{"formula": "the aqueous cleavage of the Al-N bond of Al(OH)2(H2O)-NHAl(OH)2(H2O) (a cluster model of AlN) by acetic acid", "case": "3 further explicit waters, etchant at 1 mol/L, a path on which the metal first binds the new group", "xc": "ωB97M-V/SMD//B3LYP-D4", "remark": "this method missed its lab check; includes the metal's uptake of water; the metal may hold too few waters; forms with a further bridge, which can be much lower, were left out", "reactant complex (RC) electronic energy relative to infinitely separated reactants [kJ mol⁻¹]": -75.4, "electronic energy of TS1 (Al–O bond formation) relative to the isolated reactants [kJ mol⁻¹]": -58.1, "electronic energy ΔE of the intact-bond intermediate with a new non-aqua ligand on the metal, measured from the isolated reactants [kJ mol⁻¹]": -103.3, "relative electronic energy of transition state 2 (Al-N scission and H transfer, separated reactants as zero) [kJ mol⁻¹]": -45.9, "ΔE_elec of the product complex vs. separated reactants [kJ mol⁻¹]": -118.4}
{"formula": "the aqueous cleavage of the Si-Si bond of Si(OH)2F-SiH3 (a cluster model of silicon) by water", "case": "3 further explicit waters, in pure water, associative path", "xc": "ωB97M-V/SMD//B3LYP-D4", "remark": "this method missed its lab check", "reactant complex (RC) electronic energy relative to infinitely separated reactants [kJ mol⁻¹]": -38.6, "E_elec rel. to isolated reactants (TS1, Si-O formation/H transfer) [kJ mol⁻¹]": -1.2, "electronic energy of the adduct intermediate relative to the separated reactants [kJ mol⁻¹]": -9.0, "electronic energy of the second transition state relative to the separated reactants (Si-Si breaks and 3 H transfers) [kJ/mol]": 42.8, "ΔE_elec of the product complex vs. separated reactants [kJ mol⁻¹]": -143.8}